Simulation summary

| Crystal | Case | Functional | Remark | Result |
|---|---|---|---|---|
| unpassivated Ge(100) p(2×2) surface with buckled dimers | reaction SiCl4 → SiCl3* + Cl* (dissociative adsorption), 1.28 nm² cell | RPBE//r2SCAN+rVV10 | not checked against measurements | pre-reaction adsorption energy, negative when bound 0.32 eV; reaction energy ΔE, separated reactants → product -0.57 eV; E_rxn at the most stable site found (product vs. separated reactants) -0.74 eV |
| α-cristobalite SiO2(101) with a single-silanol surface concentration of 4.9 × 10¹⁴ cm⁻² | reaction OH* + tBuOH → OtBu* + H2O (surface group's replacement), 1.63 nm² cell | HSE06-D3(BJ)//r2SCAN+rVV10 with a ωB97M-V cluster correction | not checked against measurements | reactant Ead (negative for exothermic adsorption) -0.94 eV; ΔE_rxn (separated reactants → separated products) -0.19 eV; ΔE (separated reactants → adsorbed products, before desorption) -0.81 eV; desorption energy of the gas-phase product 0.62 eV |